Calculated properties

adsorbed CCHC(C)CHCHCC on Ru(0001) with preadsorbed O at 3.9 atoms/nm², A = 1.02 nm²; optB88-vdW//rev-vdW-DF2 (remark: the same calculation in rev-vdW-DF2 missed its lab check on clean surfaces; the layer rearranges into a higher form than its reference, and a lower one may exist); formation energy relative to CH4(g) and H2(g) 9.82 eV; change in adsorption energy relative to the clean surface (positive = weaker binding) 1.29 eV
CCHCHCCCHO adsorbed on Mo(111); r2SCAN+rVV10//rev-vdW-DF2 (remark: the same calculation in rev-vdW-DF2 missed its lab check); formation energy relative to CH4(g), H2O(g) and H2(g) 5.60 eV